Calculated properties

NiSi (space group Pnma), MnP-type structure, axes b < a < c, in hydrostatic tension / DFT (r2SCAN) (remark: not well converged with the k-mesh, so an early peak may not be real) / hydrostatic tensile stress at a mean linear strain of 0.8% 3.98 GPa / hydrostatic tensile stress at a mean linear strain of 2% 9.28 GPa / hydrostatic tensile stress at a mean linear strain of 4% 16.1 GPa / hydrostatic tensile stress at a mean linear strain of 6% 20.7 GPa